Calculated properties

At the r²SCAN+U level, NaMn2F5 (sodium manganese fluoride) [Cmcm] shows an atomic volume of 14.8 A^3/atom.
At the DD-r²SCANH level, ilmenite-type MgNaCl3 shows a calculated VBM–CBM gap of 9.05 eV.